{"compound": "Ag2InGaSeTe3", "space_group": "P1", "method": "r2SCAN", "transverse sound velocity vt of the polycrystalline aggregate [km/s]": 1.651, "Debye temperature (elastic) [K]": 176.2}
{"compound": "ordered MoS₀.₅Te₁.₅", "system": "isolated sheet", "method": "r2SCAN+D3(BJ)-ATM", "remark": "doubtful", "IP [eV]": 5.4}